First-principles data

Formula	Symmetry	Case	Theory	Remark	Result
carbon	Fd-3m	Be_C-Sn_C associate, charge +1, spin 1/2, about Cs symmetry, nucleus: C with 4 C at 1.52 to 1.55 Å, 2.37 Å from the atom with the most spin, mean of 4 alike	HSE	-	isotropic ¹³C hyperfine coupling a 8.77 MHz; axial ¹³C hyperfine coupling b (A∥ = a + 2b) 3.06 MHz; net spin on the atom (in its Voronoi cell) 0.020 electrons; net s spin on the atom (in its PAW sphere) 0.002 electrons; net p spin on the atom (in its PAW sphere) 0.015 electrons
zincblende silicon carbide	-	Mn_Si, 3C polytype, charge -2, spin 5/2, about Td symmetry, nucleus: C with 4 Si at 1.88 to 1.89 Å, 5.66 Å from the atom with the most spin, mean of 4 alike	DD-PBE0 on HSE06 geometries	-	isotropic ¹³C hyperfine coupling a 0.69 MHz; axial ¹³C hyperfine coupling b (A∥ = a + 2b) 0.08 MHz; net spin on the atom (in its Voronoi cell) 0.001 electrons
germanium-I	-	C_Ge-S_Ge associate, at the measured lattice, charge +1, spin 1/2, about C3v symmetry, nucleus: C with 3 Ge at 1.99 to 2.00 Å, part of the defect and with the most spin	r2SCAN on HSE06 geometries	in a test radical the isotropic part was over 25% off the all-electron value	isotropic ¹³C hyperfine coupling a 165 MHz; axial ¹³C hyperfine coupling b (A∥ = a + 2b) 59.0 MHz
β-gallium oxide	-	C_O-Ti_Ga associate, charge 0, spin 1/2, on the Ga site with 6 O at a mean 2.00 Å and the O site with 3 Ga at a mean 1.87 Å, about Cs symmetry, nucleus: C with 2 Ga at 1.89 Å and 1 Ti at 1.91 Å, part of the defect and with the most spin	DD-PBE0 on HSE06 geometries	this charge is never the stable one	isotropic ¹³C hyperfine coupling a 65.0 MHz; axial ¹³C hyperfine coupling b (A∥ = a + 2b) 57.7 MHz; net spin on the atom (in its Voronoi cell) 0.696 electrons
monoclinic hafnium oxide	P21/c	C_O-W_Hf associate, charge -2, spin 1, on the O site with 4 Hf at a mean 2.20 Å, about C1 symmetry, nucleus: C with 1 W at 2.04 Å and 3 Hf at 2.10 to 2.17 Å, part of the defect, 2.04 Å from the atom with the most spin	PBEsol on HSE06 geometries	-	isotropic ¹³C hyperfine coupling a -8.59 MHz; axial ¹³C hyperfine coupling b (A∥ = a + 2b) -1.76 MHz; net spin on the atom (in its Voronoi cell) 0.111 electrons